Ni(111) with adsorbed cyclo-CH(CH$_2$CH$_3$)CH$_2$CH$_2$CH$_2$CH$_2$ by rev-vdW-DF2 => zero-point energy change on adsorption -0.07 eV, net Bader charge on the adsorbate -0.03 e, work function change on adsorption (one adsorbate per 0.85 nm²) -0.69 eV, highest harmonic wavenumber of the adsorbate 3007 cm-1
4H-SiC (P63mc), Pb on C's site, 4H polytype, hexagonal (h) C site, neutral by DFT-r2SCAN => displacement of Pb from the lattice site 0.02 Å
amorphous InGaZnO$_4$, Zn atom (bonded to 4 O; to 5 O without the defect; 2.86 Å from the defect) at interstitial H (charge -1; as H on metal; nearest metals Ga at 1.6 Å, Zn at 1.8 Å, Zn at 2.9 Å, Ga at 3.1 Å and Zn at 3.5 Å) by HSE06 on r2SCAN geometries (remark: such values missed their lab check; a learned potential made the glass; usually not the lowest form at this charge; includes a lasting rearrangement of the glass) => quadrupole coupling C_Q of ⁶⁷Zn -16.5 MHz
bare Rh(111) surface, Cl atom (bonded to 3 Rh of the surface) of the adsorbed product of the step HfCl4 → HfCl3* + Cl*, at a coverage of 1.01/nm² by r2SCAN ΔSCF on r2SCAN+rVV10 geometries (remark: not checked against measurements; the product may have lower forms) => core-level Cl 2p3/2 binding-energy shift (relative to Cl bonded to Hf in gaseous HfCl4, after adding the adsorbate-free surface's work function) -2.46 eV, initial-state part of the Cl 2p3/2 shift (relative to Cl bonded to Hf in gaseous HfCl4, after adding the adsorbate-free surface's work function) 0.81 eV, final-state (screening) part of the Cl 2p3/2 shift (relative to Cl bonded to Hf in gaseous HfCl4, after adding the adsorbate-free surface's work function) -3.27 eV
a single Mo adatom on Cu(100) with Al in a quarter of its top layer by transition-state theory on r2SCAN+rVV10 (remark: not checked against measurements; the added element's arrangement is assumed) => rate per path of hopping in the easiest direction (25 °C) 12000 s⁻¹, rate per path of hopping in the easiest direction (100 °C) 560000 s⁻¹, rate per path of hopping in the easiest direction (250 °C) 4.7e+07 s⁻¹, rate per path of hopping in the easiest direction (400 °C) 5.4e+08 s⁻¹
bare W(100), one impact of a neutral 25 eV He atom, incident along the normal, on a line that passes 0.81 Å from W at the top and 1.67 Å from W 1.5 Å below the top, slab at 0 K, at the moment of the greatest force on the projectile by r2SCAN+rVV10 on r2SCAN geometries (remark: not checked against measurements; one trajectory, not a mean) => potential energy (relative to the slab at rest and the projectile far away) 21.59 eV
amorphous In-Zn oxide (In:Zn = 1:1), O atom (bonded to 4 In; 3.32 Å from the defect) at interstitial H (charge +1; as a hydroxyl; nearest metals Zn at 2.4 Å, In at 2.5 Å, Zn at 2.6 Å, In at 2.7 Å and Zn at 2.7 Å) by LAK on r2SCAN geometries (remark: such values missed their lab check; a learned potential made the glass; includes a lasting rearrangement of the glass) => quadrupole coupling C_Q of ¹⁷O -1.49 MHz
a-Al$_2$O$_3$, reaction Al-O + H2 → Al-H + H-O of one molecule with one Al-O bond, one bond chosen as representative, 1.78 Å long, coordination 5 O at the attacked Al and 3 Al at the leaving O, angles to the bond at that O 129° and 136° by r2SCAN+rVV10 (remark: not checked against measurements; a learned potential made the glass; the search is unsure in glasses with a metal) => energy of the molecule beside the bond before it reacts (relative to the free gas and the empty glass) 0.27 eV